{"compound": "Al2O3 on GaAs(001) with As termination", "system": "As dangling bond (backed by two Ga and one As) (charge -1; 1.2 Å into the GaAs from the interface; nearest its centre are As at 0.0 Å, Ga at 2.5 Å and As at 2.5 Å) in a stack", "method": "PBEsol on HSE06 geometries", "remark": "atoms' shifts narrowly missed their lab check; one small model of the interface", "initial-state O 1s binding-energy shift caused by the defect (mean over 2 atoms 3.3 Å from the defect's centre, the higher in value of 2 sorts there) [eV]": -0.34, "initial-state Al 2p binding-energy shift caused by the defect (one atom 3.3 Å from the defect's centre) [eV]": -0.27, "initial-state O 1s binding-energy shift caused by the defect (one atom 3.4 Å from the defect's centre) [eV]": -0.44, "initial-state Al 2p binding-energy shift caused by the defect (one atom 3.5 Å from the defect's centre) [eV]": -0.38, "initial-state As 3d binding-energy shift caused by the defect (mean over 2 atoms 3.8 Å from the defect's centre) [eV]": -0.26, "initial-state Al 2p binding-energy shift caused by the defect (one atom 4.0 Å from the defect's centre) [eV]": -0.29}